Calculated properties

Task: estimate the r2SCAN-D4//ωB97X-D3(BJ) result for the gas-phase dissociation SiCl(NMe2)3 → Si(NMe2)3 + Cl (remark: not checked against measurements).
Answer: bond dissociation energy at 0 K 4.94 eV

Task: estimate the r2SCAN-D4//ωB97X-D3(BJ) result for the gas-phase dissociation InCl2(NEt2) → InCl2 + NEt2 (remark: not checked against measurements).
Answer: bond dissociation energy at 0 K 2.09 eV

Q: What does B2GP-PLYP-D3(BJ)//ωB97X-D3(BJ) give for the gas-phase dissociation Ru(dmbd)(CO) → Ru(CO) + dmbd (dmbd: 2,3-dimethylbutadiene) (remark: not checked against measurements)?
A: The bond dissociation energy at 0 K is 2.97 eV.

Task: estimate the PBE0-D3(BJ)//ωB97X-D3(BJ) result for the gas-phase dissociation Al(OEt)3 → Al(OEt)2 + OEt (remark: not checked against measurements; a structure keeps a stray imaginary mode).
Answer: bond dissociation energy at 0 K 4.59 eV

Task: estimate the PBE0-D3(BJ)//ωB97X-D3(BJ) result for the gas-phase dissociation TaO(OMe) → TaO + OCH3 (remark: not checked against measurements).
Answer: bond dissociation energy at 0 K 4.58 eV

Task: estimate the B2GP-PLYP-D3(BJ)//ωB97X-D3(BJ) result for bond breaking in a free NiH molecule to give neutral Ni and H atoms (remark: not checked against measurements; the double hybrid and the other functionals disagree; spin-contaminated).
Answer: bond dissociation energy at 0 K 1.94 eV

Q: What does r2SCAN-D4//ωB97X-D3(BJ) give for the gas-phase dissociation Cu(acac)(OH2) → Cu(OH2) + acac (acac: acetylacetonato) (remark: not checked against measurements)?
A: The bond dissociation energy at 0 K is 3.94 eV.

Q: What does r2SCAN-D4//ωB97X-D3(BJ) give for the gas-phase dissociation Ti(NH2)3(NMe2) → Ti(NH2)3 + NMe2 (remark: not checked against measurements)?
A: The bond dissociation energy at 0 K is 3.19 eV.

Task: estimate the ωB97M-V//ωB97X-D3(BJ) result for the gas-phase dissociation AlCl(OtBu) → Al(OtBu) + Cl (remark: not checked against measurements).
Answer: bond dissociation energy at 0 K 2.84 eV

Task: estimate the CCSD(T)//ωB97X-D3(BJ) result for the reaction Rh(SiH3)(CO)2(g) → Rh(SiH3)(CO)(g) + CO(g) (remark: not checked against measurements).
Answer: bond dissociation energy at 0 K 1.50 eV

Q: What does r2SCAN-D4//ωB97X-D3(BJ) give for the removal of one chlorine atom from an isolated WCl2Br2 molecule to leave WClBr2 (remark: not checked against measurements)?
A: The bond dissociation energy at 0 K is 4.06 eV.

Q: What does PBE0-D3(BJ)//ωB97X-D3(BJ) give for the gas-phase dissociation Mo(NtBu)2Cl → Mo(NtBu)2 + Cl (remark: not checked against measurements; a ground state's spin is unsure)?
A: The bond dissociation energy at 0 K is 4.75 eV.